Calculated properties

hexagonal NbN (P-6m2), Sn(Nb), chemical-potential range limited by precipitation of the pure elements or by vacancies forming spontaneously, without other compounds as competing phases | PBEsol on r²SCAN geometries (remark: not checked against measurements) | dissolution energy of Sn from bulk Sn (Nb-rich) 5.00 eV | dissolution energy of Sn from bulk Sn (N-rich) 2.34 eV
V2N (P-31m), interstitial Ag | PBEsol on r²SCAN geometries (remark: not checked against measurements) | dissolution energy of Ag, referenced to bulk Ag 6.93 eV
NiAl (Pm-3m), Sc on Ni's site, rich limits set by the pure elements or spontaneous vacancies, ignoring other compounds | PBEsol on r²SCAN geometries (remark: not checked against measurements) | dissolution energy of Sc from bulk Sc (Ni-rich) 2.14 eV | dissolution energy of Sc from bulk Sc (Al-rich) 1.02 eV
an extra Ni atom in amorphous silicon oxycarbide with 9% C and no H, charge 0, mean over cells' lowest sites | PBEsol on r²SCAN geometries (remark: not checked against measurements; the glass is a bond-switching model) | dissolution energy relative to bulk Ni 2.05 eV | solution energy relative to a free Ni atom -3.41 eV